According to DFT (r2SCAN), an O atom (bonded to 1 In, 1 Ga and 2 Zn; 2.56 Å from the defect) at an O vacancy (charge +2; the missing O was bonded to 2 Ga and 2 Zn; nearest metals Zn at 1.8 Å, Zn at 2.5 Å, Ga at 2.5 Å, Ga at 2.6 Å and Zn at 3.5 Å) in amorphous InGaZnO4 of low density (5.24 g/cm³) (remark: such values missed their lab check; a learned potential made the glass; includes a lasting rearrangement of the glass) has a C_Q(¹⁷O) of 3.27 MHz and an asymmetry parameter η of the electric field gradient tensor of 0.59.